Calculated properties

Task: estimate the HSE06 result for substitutional phosphorus paired with substitutional antimony in diamond-cubic Ge (total magnetization (μB): 0 for q = +2, 1 for q = +1) (remark: one charge is never the lowest (negative U); the pair isn't bound at some charges; such values missed their lab check).
Answer: relaxation energy (charge +2, from the geometry of charge +1) 0.26 eV, Huang Rhys factor (charge +2, from the geometry of charge +1) 13, effective phonon energy (charge +2, along the +2/+1 configuration coordinate) 20 meV, effective phonon energy (charge +1, along the +2/+1 configuration coordinate) 14 meV and emission width at 0 K (hole capture at charge +1) 0.17 eV

Task: estimate the r2SCAN result for a Ga atom (with a share of the trapped electrons; neighbours O at 1.90, 1.90, 2.02 and 2.18 Å; nearest metal In at 2.65 Å; 1.71 Å from the defect) at an O vacancy with one H 3.3 Å away (charge -1; as H on metal; the missing O was bonded to 1 In and 2 Ga; the metals nearest to the vacant site are In at 1.5 Å, Ga at 1.7 Å, Ga at 2.7 Å, Ga at 3.5 Å and In at 3.7 Å) in amorphous In-Ga-O with In:Ga = 1:1 (remark: a learned potential made the glass; metals trap two of the electrons, and in HSE06 such forms are almost never as stable as charge +1).
Answer: gain of s electrons in the atom's sphere (relative to the same atom without the defect) 0.05

Task: estimate the r²SCAN ΔSCF on HSE06 geometries result for a Si atom (bonded to 3 N at 1.72 to 1.86 Å and 1 Si at 2.46 Å; 3.5 Å from the defect's centre; 0.3 Å into the amorphous Si3N4 from the interface) at interstitial H (charge +1; 0.4 Å into the Si from the interface) in a stack of (001)Si/Si₃N₄ structure (remark: atoms' shifts narrowly missed their lab check; one small model of the interface; the frozen core made Si's shifts 12% too large in test molecules).
Answer: core-level Si 2p binding-energy shift (relative to the same atom without the defect) 0.35 eV

Task: estimate the rev-vdW-DF2 result for Sb substituting for one Mo atom at a depth of 1.4 Å in Mo(100).
Answer: height of Sb above the clean surface's top atoms -0.85 Å, displacement of Sb from the lattice site 0.59 Å, distance from Sb to the nearest Mo 2.91 Å, Bader charge of Sb -0.43 e and largest displacement of a host atom 0.74 Å